Computed values

r2SCAN+rVV10 run on triclinic C12As4N12BrF31 (100) (No. 1) finished: γ_surf = 0.12 J/m2
r2SCAN run on orthorhombic Ti9N10 (100) (No. 65) finished: γ_surf = 1.42 J/m2
r2SCAN run on orthorhombic Hf3TaO6 (201) (No. 35) finished: γ_surf = 1.41 J/m2
r2SCAN+rVV10 run on monoclinic Ge31MoAsTe7Se24 (001) (No. 8) finished: γ_surf = 0.35 J/m2
r2SCAN run on monoclinic LuHfTaNbC4 (10-1) (No. 10) finished: γ_surf = 1.60 J/m2
r2SCAN run on Sr2La3Ge3 (P63/mcm), (11-21) surface (remark: perhaps lowered by a distortion) finished: γ_surf = 0.80 J/m2
r2SCAN run on cubic InSi23 (221) (No. 223) finished: γ_surf = 1.14 J/m2
r2SCAN+rVV10 run on orthorhombic InGaI4 (001) (No. 52) finished: γ_surf = 0.13 J/m2
r2SCAN run on orthorhombic ScMo2N4 (110) (No. 58) finished: γ_surf = 1.71 J/m2
r2SCAN run on tetragonal TiRu4Si5 (100) (No. 123) finished: γ_surf = 2.07 J/m2
r2SCAN+U+rVV10 run on triclinic Li2Mo2O7 (lithium dimolybdate) (No. 2), (10-1) slab finished: γ_surf = 0.44 J/m2
r2SCAN run on cubic PtCu3N (111) (No. 221) finished: γ_surf = 1.58 J/m2
r2SCAN run on Ti2FeCo3Ga2 (Pn-3m), (100) surface finished: γ_surf = 2.48 J/m2
r2SCAN run on rhombohedral GaAl2Ge2As3 (11-20) (No. 160) finished: γ_surf = 0.90 J/m2
r2SCAN+rVV10 run on VSbO5 (C2/c), (110) surface finished: γ_surf = 0.82 J/m2
r2SCAN run on rhombohedral SrLaScGeO6 (11-20) (No. 146) finished: γ_surf = 1.28 J/m2
r2SCAN run on monoclinic ScHfTaNbC4 (111) (No. 10) finished: γ_surf = 1.62 J/m2
r2SCAN run on orthorhombic EuB2O4 (europium(II) metaborate) (No. 60), (001) slab finished: γ_surf = 0.36 J/m2
r2SCAN run on monoclinic CuAg3Au2 (310) (No. 12) finished: γ_surf = 0.95 J/m2
r2SCAN run on monoclinic CuGaSi2O6 (11-1) (No. 15) finished: γ_surf = 0.65 J/m2
r2SCAN run on hexagonal LiBaP (11-22) (No. 187) finished: γ_surf = 0.66 J/m2
r2SCAN run on Nb6O (P42/mnm), (100) surface finished: γ_surf = 2.19 J/m2
r2SCAN run on Ag2CuVO4 (Cc), (11-1) surface (remark: may be polar) finished: γ_surf = 0.50 J/m2
r2SCAN+rVV10 run on tetragonal BaSnO (111) (No. 129) finished: γ_surf = 0.28 J/m2